DFT results

| compound | symmetry | method | remark | result |
|---|---|---|---|---|
| MoC(10-10) on a SnO2(110) substrate | - | r²SCAN+rVV10 | - | closest atomic contact across the interface 1.38 angstrom; interface dipole -0.888 eV |
| bilayer ZrSe3 | - | r²SCAN+rVV10 | this method failed a lab check: work of separation | work of separation W_sep 0.325 J/m2 |
| DyNiGe2 | Immm | r2SCAN | - | volumetric mass density 8.76 g/cc; formation energy with respect to competing phases 9 meV per atom; density of states at the Fermi energy 0.36 per eV per atom |
| MoSi2/AlP(110) stack | - | r2SCAN | - | specific interfacial energy 1.99 J/m2 |
| AuSn(10-11)/MgCl2(0001) contact | - | r²SCAN+rVV10 with HSE06 band edges | this method failed a lab check: a barrier's change between two metals on one substrate | electron Schottky barrier 2.28 eV; hole Schottky barrier 4.72 eV |
| Pd(111) on a Ti(10-10) substrate | - | r²SCAN+rVV10 | - | W_sep 5.52 J/m2; closest atomic contact across the interface 2.46 angstrom; work function difference (film minus the substrate) 1.30 eV |
| Ti5Si3(0001) on a hexagonal BN(0001) substrate | - | r²SCAN+rVV10 | this method failed a lab check: work of separation | W_sep 0.658 J/m2 |
| P-3m1 SiTe2(01-11) on Fm-3m NaH(100) | - | r²SCAN+rVV10 with HSE06 band edges | this method failed a lab check: a barrier's change between two metals on one substrate | electron Schottky barrier 4.39 eV; hole Schottky barrier 0.502 eV |
| P-3m1 SnSe2(0001) on P63/mmc WSe2(0001) | - | r²SCAN+rVV10 with HSE06 band edges | - | valence-band offset (film minus the substrate) -1.00 eV; conduction-band offset (film minus the substrate) -1.15 eV |
| TaAs(101) on an AlN(10-10) substrate | - | r²SCAN+rVV10 | this method failed a lab check: work of separation | W_sep 1.77 J/m2 |
| NaCl(100) grown on SrBi2Ta2O9(100) | - | r²SCAN+rVV10 with HSE06 band edges | - | valence-band offset (film minus the substrate) -0.380 eV; conduction-band offset (film minus the substrate) 2.57 eV |
| YOF(0001) on a cubic GaN(111)A substrate | - | r²SCAN+rVV10 | - | W_sep 1.14 J/m2; closest atomic contact across the interface 1.92 angstrom; interface dipole -1.67 eV |
| Co2MnSi(110)/CdF2(110) contact, fit 2 | - | r²SCAN+rVV10 with HSE06 band edges | this method failed a lab check: a barrier's change between two metals on one substrate | electron Schottky barrier 0.993 eV; hole Schottky barrier 4.23 eV |
| Fm-3m LiI(100) on Fm-3m CsF(100) | - | r²SCAN+rVV10 | - | W_sep 0.169 J/m2; closest atomic contact across the interface 3.96 angstrom; interface dipole 0.473 eV |
| Fm-3m KBr(100) on Immm K2PtS2(001) | - | r²SCAN+rVV10 with HSE06 band edges | - | valence-band offset (film minus the substrate) -2.40 eV; conduction-band offset (film minus the substrate) 0.712 eV |
| BiGaO3(001) grown on hexagonal GaN(11-20) | - | r²SCAN+rVV10 with HSE06 band edges | - | valence-band offset (film minus the substrate) -0.328 eV; conduction-band offset (film minus the substrate) -0.587 eV |